DFT results

Ga<sub>4</sub>Ti<sub>2</sub>La [I4/mmm] | r2SCAN | volume 18.6 Å³ per atom
GaHg<sub>2</sub>CsSe<sub>4</sub> [I222] | SevenNet-0 (machine-learned potential) | volume 35.3 Å³ per atom
NiHfSi<sub>3</sub> [Cmmm] | PET-OMat-S (machine-learned potential) | volume 14.9 Å³ per atom
Co<sub>2</sub>Gd<sub>2</sub>B<sub>3</sub>C [P1] | r2SCAN | volume 13.3 Å³ per atom
BiGaNi<sub>2</sub>Ti<sub>2</sub> [I-42d] | r2SCAN | volume 16.7 Å³ per atom
Zr<sub>4</sub>AsS<sub>5</sub> [C2/m] | r2SCAN | volume 21.7 Å³ per atom
Al<sub>3</sub>CuLa [Fmm2] | r2SCAN | volume 19.6 Å³ per atom
HfPdNiAl [P-3m1] | MACE-MPA-0 (machine-learned potential) | volume 15.8 Å³ per atom
Zr<sub>3</sub>HfN<sub>4</sub> [P4/mmm] | PBEsol | volume 11.7 Å³ per atom
InSc<sub>4</sub>C<sub>2</sub>S [P-6m2] | r2SCAN | volume 17.0 Å³ per atom
Ag2HgSiSe3Te [Cm] | PBEsol | volume 26.3 Å³ per atom
PbGaZn<sub>4</sub>Ag<sub>2</sub>Ba<sub>2</sub> [C2] | PBEsol | volume 23.1 Å³ per atom